DFT results

At the LAK level, AgInSeS [I212121] shows a hole effective mass (harmonic mean over directions) of 0.408 mₑ.
According to vdW-DF-cx, Cu2CN2 [I4/mmm] has a hole effective mass (harmonic mean over directions) of 0.806 mₑ, a C11 of 84.09 GPa, a C12 of 133.3 GPa, a C13 of 108.5 GPa and a C33 of 226.2 GPa.
According to r²SCAN, Zn5S2Te3 [R3m] (under uniaxial strain of -2.25% in the [1-100] direction) has a hole effective mass (harmonic mean over directions) of 0.278 mₑ.
At the RPBE level, K4ZnP2 [C2221] (biaxially strained by +4.5% in the (001) plane, cell otherwise fixed) (remark: doubtful) shows a hole effective mass (harmonic mean over directions) of 1.511 mₑ.